Ru (0001), bare, reaction HfCp(NMe2)3 → C11H22HfN3* + H* (by C-H scission; HfCp(NMe2)3 = (cyclopentadienyl)tris(dimethylamido)hafnium) at a full inhibitor layer of CF3COOH (bound by CF3COOH → C2O2F3* + ½ H2; 6.3 per nm²), less one molecule per cell,, 1.57 nm² supercell / r2SCAN+rVV10 / reacting C-H distance at the transition state: 1.55 Å / reacting H-Ru distance at the transition state: 3.15 Å / reacting C-Ru distance at the transition state: 3.26 Å
W (110), bare, reaction HfCp(NMe2)3 → C11H22HfN3* + H* (by C-H scission; HfCp(NMe2)3 = (cyclopentadienyl)tris(dimethylamido)hafnium) at a full inhibitor layer of methanethiol (bound by MeSH → CH3S* + ½ H2; 8.1 per nm²), less one molecule per cell,, 1.48 nm² supercell / r2SCAN+rVV10 (remark: an unconfirmed saddle; the reference layer relaxed to a lower form) / reacting C-H distance at the transition state: 1.97 Å / reacting H-W distance at the transition state: 1.87 Å / reacting C-W distance at the transition state: 3.64 Å